Relaxed structures from a DFT study of interstitial H next to interstitial O in Y2O3 (Ia-3)

They can include metastable forms, forms that only their symmetry keeps from distorting, and reference structures, such as a clean host or a free molecule. Many lattices were held, and may come from another functional. Learned potentials proposed many of the starting structures, and made any amorphous part.

A supercell with the defect (1 H, 49 O and 32 Y atoms, charge -1), relaxed in r2SCAN:
82
Lattice="0 10.6089 0 0 0 -10.6089 -10.6089 0 0" pbc="T T T"
Y -2.655 2.299 -10.598
Y -7.952 2.984 -10.599
Y -10.59 5.309 -10.607
Y -5.322 5.299 -10.564
Y -2.653 7.592 -10.585
O -6.782 1.368 -9.576
O -9.086 6.681 -9.567
O -1.485 9.232 -9.561
O -3.809 3.906 -9.543
O -1.032 1.488 -9.235
O -9.558 3.815 -9.228
O -4.279 6.807 -9.225
O -6.353 9.114 -9.248
O -3.925 1.034 -9.114
O -6.688 4.229 -9.078
O -1.353 6.349 -9.119
O -9.227 9.564 -9.127
Y -5.29 2.66 -8.275
Y -10.599 7.96 -8.293
Y -7.62 0.008 -7.972
Y -2.298 0.002 -7.962
Y -2.983 5.308 -7.959
Y -8.27 5.311 -7.937
Y -10.604 2.654 -7.618
Y -5.308 7.961 -7.625
O -9.236 1.047 -6.8
O -1.36 4.251 -6.802
O -6.648 6.362 -6.768
O -3.95 9.614 -6.804
O -6.384 1.533 -6.696
O -9.549 6.794 -6.693
O -1.046 9.13 -6.688
O -4.244 3.851 -6.648
O -3.754 6.75 -6.503
O -1.493 1.376 -6.355
O -9.097 3.925 -6.365
O -6.823 9.252 -6.367
Y -0.004 0.005 -5.307
Y -5.338 0.052 -5.315
Y -7.952 2.343 -5.297
Y -2.651 2.99 -5.29
Y -10.587 5.287 -5.306
Y -7.963 7.621 -5.307
Y -2.748 8.391 -5.3
Y -5.173 5.431 -5.183
O -1.391 6.693 -4.369
O -3.815 1.385 -4.286
O -9.134 9.237 -4.266
O -6.77 3.961 -4.248
H -2.864 6.556 -4.239
O -9.57 1.503 -3.928
O -1.031 3.814 -3.908
O -3.788 6.735 -3.891
O -6.47 6.833 -3.902
O -4.35 9.31 -3.916
O -6.712 1.068 -3.821
O -9.247 6.338 -3.802
O -1.406 9.573 -3.816
O -3.889 4.102 -3.745
Y -5.321 2.644 -2.983
Y -0.012 7.948 -3.022
Y -3.018 0.027 -2.662
Y -8.286 10.591 -2.658
Y -7.619 5.311 -2.649
Y -2.355 5.275 -2.59
Y -5.167 7.857 -2.395
Y -10.606 2.651 -2.3
O -1.372 1.048 -1.492
O -9.232 4.251 -1.486
O -6.658 9.551 -1.521
O -4.261 1.484 -1.368
O -6.363 3.797 -1.356
O -1.044 6.788 -1.398
O -9.562 9.102 -1.39
O -3.885 6.239 -1.296
O -3.778 9.2 -1.062
O -9.102 1.362 -1.043
O -1.482 3.913 -1.004
O -6.765 6.672 -1.05
Y -7.925 8.293 -0.038
Y -10.607 10.593 -0.013
Y -5.301 10.578 -0.022

A supercell with the defect (1 H, 49 O and 32 Y atoms, charge -1), relaxed in HSE06:
82
Lattice="0 10.6089 0 0 0 -10.6089 -10.6089 0 0" pbc="T T T"
Y -2.657 2.296 -10.598
Y -7.952 2.988 -10.6
Y -10.592 5.308 -10.606
Y -5.322 5.302 -10.567
Y -2.654 7.591 -10.585
O -6.781 1.37 -9.572
O -9.089 6.681 -9.567
O -1.48 9.233 -9.559
O -3.816 3.907 -9.544
O -1.037 1.488 -9.233
O -9.559 3.816 -9.227
O -4.277 6.805 -9.227
O -6.354 9.118 -9.248
O -3.924 1.037 -9.115
O -6.69 4.233 -9.082
O -1.355 6.352 -9.119
O -9.225 9.563 -9.129
Y -5.293 2.662 -8.28
Y -10.599 7.96 -8.296
Y -7.616 0.007 -7.97
Y -2.296 0.003 -7.961
Y -2.987 5.307 -7.959
Y -8.276 5.311 -7.937
Y -10.605 2.654 -7.613
Y -5.308 7.958 -7.625
O -9.234 1.049 -6.798
O -1.362 4.249 -6.799
O -6.653 6.365 -6.768
O -3.946 9.605 -6.803
O -6.379 1.529 -6.695
O -4.241 3.851 -6.65
O -9.551 6.79 -6.693
O -1.045 9.136 -6.691
O -3.758 6.747 -6.508
O -1.489 1.376 -6.354
O -9.101 3.924 -6.363
O -6.82 9.251 -6.367
Y -5.336 0.049 -5.314
Y -0.003 0.004 -5.307
Y -7.95 2.338 -5.299
Y -2.654 2.99 -5.289
Y -10.59 5.288 -5.304
Y -7.963 7.617 -5.308
Y -2.745 8.389 -5.304
Y -5.17 5.43 -5.182
O -1.385 6.691 -4.359
O -3.82 1.383 -4.283
O -9.136 9.236 -4.263
O -6.769 3.957 -4.244
H -2.855 6.564 -4.228
O -9.567 1.502 -3.928
O -1.038 3.814 -3.908
O -3.783 6.729 -3.898
O -6.468 6.829 -3.906
O -4.336 9.308 -3.921
O -6.712 1.065 -3.826
O -9.244 6.34 -3.804
O -1.404 9.57 -3.819
O -3.892 4.097 -3.744
Y -5.322 2.642 -2.986
Y -0.012 7.947 -3.023
Y -3.018 0.026 -2.663
Y -7.615 5.312 -2.651
Y -8.291 10.593 -2.657
Y -2.358 5.272 -2.587
Y -5.161 7.856 -2.4
Y -10.607 2.652 -2.298
O -1.372 1.05 -1.488
O -9.233 4.252 -1.483
O -6.665 9.557 -1.515
O -4.259 1.481 -1.368
O -6.365 3.8 -1.356
O -1.048 6.785 -1.395
O -9.562 9.105 -1.388
O -3.887 6.248 -1.299
O -6.762 6.674 -1.054
O -3.781 9.201 -1.065
O -9.107 1.366 -1.044
O -1.481 3.912 -1.007
Y -7.923 8.297 -0.039
Y -10.606 10.595 -0.011
Y -5.303 10.579 -0.023

A supercell with the defect (1 H, 49 O and 32 Y atoms, charge -1), relaxed in PBEsol:
82
Lattice="0 10.6089 0 0 0 -10.6089 -10.6089 0 0" pbc="T T T"
Y -2.657 2.291 -10.597
Y -7.952 2.99 -10.6
Y -10.591 5.307 -10.606
Y -5.324 5.301 -10.566
Y -2.653 7.587 -10.585
O -6.776 1.371 -9.573
O -9.093 6.682 -9.566
O -1.477 9.23 -9.558
O -3.819 3.905 -9.543
O -1.036 1.482 -9.232
O -9.557 3.819 -9.226
O -4.277 6.8 -9.226
O -6.356 9.121 -9.249
O -3.923 1.036 -9.119
O -6.692 4.227 -9.085
O -1.357 6.351 -9.122
O -9.224 9.561 -9.134
Y -5.292 2.66 -8.282
Y -10.598 7.959 -8.3
Y -7.615 0.008 -7.972
Y -2.292 0.002 -7.962
Y -2.991 5.306 -7.959
Y -8.278 5.311 -7.938
Y -10.605 2.653 -7.611
Y -5.313 7.959 -7.624
O -9.234 1.049 -6.794
O -1.363 4.248 -6.795
O -6.653 6.367 -6.766
O -3.95 9.609 -6.801
O -6.387 1.527 -6.697
O -4.238 3.853 -6.65
O -9.551 6.785 -6.693
O -1.048 9.136 -6.692
O -3.765 6.75 -6.506
O -1.486 1.377 -6.356
O -9.106 3.923 -6.366
O -6.818 9.251 -6.37
Y -0.004 0.002 -5.308
Y -5.34 0.052 -5.316
Y -7.952 2.337 -5.298
Y -2.653 2.993 -5.291
Y -10.588 5.283 -5.305
Y -7.963 7.613 -5.309
Y -2.759 8.398 -5.306
Y -5.158 5.441 -5.174
O -1.395 6.688 -4.358
O -3.825 1.386 -4.284
O -9.139 9.233 -4.263
O -6.766 3.957 -4.243
H -2.794 6.592 -4.206
O -9.568 1.496 -3.926
O -1.038 3.817 -3.906
O -3.774 6.741 -3.887
O -6.469 6.823 -3.905
O -4.343 9.313 -3.919
O -6.715 1.069 -3.828
O -3.891 4.101 -3.751
O -9.248 6.341 -3.809
O -1.408 9.567 -3.823
Y -5.324 2.644 -2.99
Y -0.012 7.949 -3.024
Y -3.023 0.026 -2.664
Y -7.614 5.31 -2.651
Y -8.294 10.593 -2.658
Y -2.357 5.266 -2.584
Y -5.154 7.848 -2.4
Y -10.607 2.65 -2.294
O -1.375 1.049 -1.485
O -9.232 4.249 -1.481
O -6.667 9.558 -1.512
O -4.258 1.48 -1.371
O -6.367 3.805 -1.358
O -1.049 6.78 -1.398
O -9.563 9.108 -1.392
O -3.884 6.243 -1.294
O -6.757 6.676 -1.058
O -3.785 9.198 -1.068
O -9.111 1.366 -1.045
O -1.478 3.908 -1.003
Y -7.923 8.3 -0.041
Y -10.607 10.593 -0.011
Y -5.303 10.578 -0.026

A supercell with the defect (1 H, 49 O and 32 Y atoms, charge -1), relaxed in RPBE:
82
Lattice="0 10.6089 0 0 0 -10.6089 -10.6089 0 0" pbc="T T T"
Y -2.656 2.298 -10.597
Y -7.952 2.982 -10.599
Y -10.587 5.31 -10.607
Y -5.326 5.299 -10.562
Y -2.653 7.591 -10.584
O -6.787 1.365 -9.58
O -9.077 6.678 -9.572
O -1.49 9.234 -9.565
O -3.806 3.907 -9.547
O -6.35 9.109 -9.252
O -1.028 1.495 -9.238
O -9.563 3.808 -9.232
O -4.285 6.813 -9.23
O -3.926 1.028 -9.107
O -6.687 4.23 -9.07
O -1.35 6.345 -9.111
O -9.23 9.568 -9.121
Y -5.289 2.659 -8.275
Y -10.599 7.96 -8.293
Y -7.621 0.009 -7.972
Y -2.296 0.003 -7.963
Y -2.982 5.305 -7.961
Y -8.27 5.311 -7.937
Y -10.604 2.653 -7.619
Y -5.31 7.96 -7.627
O -9.238 1.043 -6.806
O -1.359 4.253 -6.809
O -6.645 6.355 -6.774
O -3.953 9.618 -6.813
O -6.382 1.541 -6.693
O -9.554 6.798 -6.691
O -1.04 9.125 -6.687
O -4.249 3.843 -6.644
O -3.745 6.75 -6.509
O -1.498 1.373 -6.35
O -9.091 3.928 -6.363
O -6.83 9.255 -6.364
Y -0.003 0.006 -5.307
Y -5.341 0.053 -5.317
Y -7.952 2.344 -5.297
Y -2.652 2.989 -5.29
Y -10.586 5.284 -5.306
Y -7.965 7.622 -5.31
Y -2.75 8.398 -5.306
Y -5.17 5.431 -5.182
O -1.391 6.694 -4.377
O -3.811 1.38 -4.293
O -6.775 3.965 -4.255
O -9.127 9.24 -4.27
H -2.839 6.572 -4.225
O -9.574 1.51 -3.931
O -1.028 3.807 -3.91
O -3.787 6.736 -3.891
O -6.473 6.842 -3.903
O -4.357 9.309 -3.916
O -6.712 1.064 -3.815
O -9.252 6.332 -3.795
O -1.403 9.578 -3.81
O -3.89 4.098 -3.733
Y -5.325 2.642 -2.981
Y -0.013 7.949 -3.022
Y -3.019 0.027 -2.664
Y -7.619 5.311 -2.65
Y -8.286 10.591 -2.657
Y -2.353 5.267 -2.584
Y -5.168 7.858 -2.391
Y -10.605 2.649 -2.3
O -1.37 1.043 -1.498
O -9.235 4.255 -1.494
O -6.657 9.556 -1.528
O -4.265 1.492 -1.365
O -6.361 3.792 -1.353
O -1.041 6.794 -1.395
O -9.568 9.094 -1.387
O -3.886 6.232 -1.297
O -3.772 9.204 -1.058
O -9.096 1.358 -1.039
O -1.485 3.914 -0.996
O -6.771 6.671 -1.046
Y -7.925 8.294 -0.038
Y -5.301 10.578 -0.022
Y 0.001 10.592 -0.014
